r²SCAN+SOC predicts that LiCa<sub>2</sub>C<sub>3</sub>H in P4/mbm has a undoped carriers of each sign (900 K) of 5.4e+15 per cm³.
HSE06+SOC gives Lu2MgGe2 in P4/mbm a undoped carriers of each sign (300 K) of 1.1e+21 per cm³, a undoped carriers of each sign (600 K) of 1.1e+21 per cm³ and a undoped carriers of each sign (900 K) of 1.2e+21 per cm³.
HSE06+SOC predicts that CoPSe in P2<sub>1</sub>/c has a undoped carriers of each sign (600 K) of 1.1e+16 per cm³ and a undoped carriers of each sign (900 K) of 4.7e+17 per cm³.
r²SCAN+SOC predicts that C<sub>10</sub>H<sub>8</sub>AgClN<sub>2</sub> in C2/c has a undoped carriers of each sign (900 K) of 6.4e+16 per cm³.
r²SCAN+SOC predicts that ordered Cd<sub>0.5</sub>Zn<sub>0.5</sub>Te in Cm has a undoped carriers of each sign (600 K) of 9.1e+13 per cm³ and a undoped carriers of each sign (900 K) of 9.3e+15 per cm³.
r²SCAN+SOC predicts that Sr<sub>2</sub>Ca<sub>2</sub>Bi<sub>2</sub>O in I4/mmm (remark: The undoped crystal's own electrons and holes change the coefficient by 10 μV/K or more up to 10¹⁸ per cm³ at 900 K, and the second set's often at heavier doping and lower temperature too. Those values hang on the gap, and on giving electrons and holes the same relaxation time. r2SCAN usually makes a gap too narrow. HSE06 gives these bands a gap of 0.76 eV) has a undoped carriers of each sign (300 K) of 3.5e+13 per cm³, a undoped carriers of each sign (600 K) of 4.2e+16 per cm³ and a undoped carriers of each sign (900 K) of 6.3e+17 per cm³.
r²SCAN+SOC predicts that SrAg<sub>2</sub>SiSe<sub>2</sub>S<sub>2</sub> in C2 (remark: The undoped crystal's own electrons and holes change the coefficient by 10 μV/K or more up to 10¹⁸ per cm³ at 900 K, and the second set's often at heavier doping and lower temperature too. Those values hang on the gap, and on giving electrons and holes the same relaxation time. r2SCAN usually makes a gap too narrow. HSE06 gives these bands a gap of 1.35 eV) has a undoped carriers of each sign (600 K) of 3.6e+15 per cm³ and a undoped carriers of each sign (900 K) of 1.1e+17 per cm³.
r²SCAN+SOC predicts that AgAuTeSe3 in P21/m (remark: The undoped crystal's own electrons and holes change the coefficient by 10 μV/K or more up to 10¹⁹ per cm³ at 300 K, up to 10²⁰ at 600 K and up to 10²⁰ at 900 K, and the second set's often at heavier doping and lower temperature too. Those values hang on the overlap, and on giving electrons and holes the same relaxation time. r2SCAN can close a real gap. HSE06 gives these bands a gap of 0.28 eV) has a undoped carriers of each sign (300 K) of 1.2e+19 per cm³, a undoped carriers of each sign (600 K) of 2.9e+19 per cm³ and a undoped carriers of each sign (900 K) of 6e+19 per cm³.
HSE06+SOC predicts that RhSi<sub>3</sub>P<sub>3</sub> in P2<sub>1</sub> has a undoped carriers of each sign (900 K) of 4.2e+15 per cm³.
r²SCAN+SOC predicts that Ga<sub>2</sub>SnSe<sub>4</sub> in Cccm has a undoped carriers of each sign (900 K) of 6e+15 per cm³.
HSE06+SOC predicts that Tl2PbZrS4 in C2/c has a undoped carriers of each sign (600 K) of 1.6e+14 per cm³ and a undoped carriers of each sign (900 K) of 1.6e+16 per cm³.
r²SCAN+SOC predicts that chalcopyrite AgInSe2 in I-42d (remark: The undoped crystal's own electrons and holes change the coefficient by 10 μV/K or more up to 10¹⁸ per cm³ at 600 K and up to 10¹⁹ at 900 K, and the second set's often at heavier doping and lower temperature too. Those values, of which some even have their sign reversed, hang on the gap, and on giving electrons and holes the same relaxation time. r2SCAN usually makes a gap too narrow. HSE06 gives these bands a gap of 0.90 eV) has a undoped carriers of each sign (300 K) of 1.8e+15 per cm³, a undoped carriers of each sign (600 K) of 2.5e+17 per cm³ and a undoped carriers of each sign (900 K) of 1.9e+18 per cm³.
r²SCAN+SOC gives NaCl-type LaBi (remark: The undoped crystal's own electrons and holes change the coefficient by 10 μV/K or more up to 10²⁰ per cm³ at 300 K, up to 10²⁰ at 600 K and up to 10²¹ at 900 K, and the second set's often at heavier doping and lower temperature too. Those values, of which some even have their sign reversed, hang on the overlap, and on giving electrons and holes the same relaxation time. r2SCAN can close a real gap. HSE06 gives these bands no gap) a undoped carriers of each sign (300 K) of 2.7e+20 per cm³, a undoped carriers of each sign (600 K) of 3e+20 per cm³ and a undoped carriers of each sign (900 K) of 3.4e+20 per cm³.
HSE06+SOC gives Ba2RhTeO6 in R-3m a undoped carriers of each sign (900 K) of 2.5e+16 per cm³.
HSE06+SOC gives Ag2BiScS4 in P2/m a undoped carriers of each sign (600 K) of 4.4e+14 per cm³ and a undoped carriers of each sign (900 K) of 5.2e+16 per cm³.
r²SCAN+SOC predicts that Hg3Se2S in Cc (remark: The undoped crystal's own electrons and holes change the coefficient by 10 μV/K or more up to 10¹⁹ per cm³ at 300 K, up to 10²⁰ at 600 K and up to 10²⁰ at 900 K, and the second set's often at heavier doping and lower temperature too. Those values, of which some even have their sign reversed, hang on the gap, and on giving electrons and holes the same relaxation time. r2SCAN can close a real gap. HSE06 gives these bands no gap) has a undoped carriers of each sign (300 K) of 3e+18 per cm³, a undoped carriers of each sign (600 K) of 9.5e+18 per cm³ and a undoped carriers of each sign (900 K) of 2e+19 per cm³.